We ran PET-OMAD-S (machine-learned potential) on AuTa in P4/nmm and found that its lowest zone-center optical phonon frequency (negative if imaginary) is 55.10 cm⁻¹.